DFT results

Mo4SiGe in Pmc21
functional: HSEsol
V/N: 14.5 Å^3/atom

MgCd5S4Te2 in P3m1, no. 156
functional: MACE-MPA-0 (machine-learned potential)
remark: without LO-TO splitting
highest phonon wavenumber at q = 0 (without LO–TO splitting): 325 cm^-1

La3AuO6 in P2/m, no. 10
functional: PBEsol
Debye characteristic temperature from elastic data: 334.0 K

Ta4NbMo5 in P4/mmm, no. 123
functional: r²SCAN
cell parameter a: 3.221 Å
c: 16.08 Å
ρ_calc: 12.90 g cm⁻³
average nearest-neighbor distance: 2.787 Å
minimum distance from Nb to its nearest neighbors: 2.786 Å
longest Nb–X distance (X = first-shell neighbor): 2.786 Å